When a neutral Mn atom interacting with a neutral Sb atom in vacuum (lowest-energy state found, zero impact parameter, as a function of c.m. collision energy) is calculated with scalar-relativistic PBE0 (remark: not checked against measurements), the turning-point distance for a collision energy of 1000 eV is 0.614 angstrom and the turning-point distance for a collision energy of 3000 eV is 0.4375 angstrom.
When an isolated pair of neutral O and Sr atoms (lowest electronic state found, head-on collision, by centre-of-mass energy) is calculated with scalar-relativistic LDA (remark: not checked against measurements), the turning-point distance for a collision energy of 1 eV is 1.378 angstrom, the turning-point distance for a collision energy of 3 eV is 1.330 angstrom, the turning-point distance for a collision energy of 10 eV is 1.213 angstrom, the turning-point distance for a collision energy of 30 eV is 1.048 angstrom, the turning-point distance for a collision energy of 100 eV is 0.840 angstrom and the turning-point distance for a collision energy of 300 eV is 0.640 angstrom.
When an isolated pair of neutral Ar and Zr atoms (lowest electronic state found, head-on collision, by centre-of-mass energy) is calculated with scalar-relativistic CCSD(T) (remark: not checked against measurements), the turning-point distance for a collision energy of 1 eV is 2.336 angstrom, the turning-point distance for a collision energy of 3 eV is 2.024 angstrom, the turning-point distance for a collision energy of 10 eV is 1.704 angstrom, the turning-point distance for a collision energy of 30 eV is 1.397 angstrom, the turning-point distance for a collision energy of 100 eV is 1.075 angstrom and the turning-point distance for a collision energy of 300 eV is 0.810 angstrom.
When a neutral Al atom interacting with a neutral Ni atom in vacuum (lowest-energy state found, zero impact parameter, as a function of c.m. collision energy) is calculated with scalar-relativistic MP2 (remark: not checked against measurements; less sure, as one determinant describes the pair poorly), the turning-point distance for a collision energy of 100 eV is 0.873 angstrom.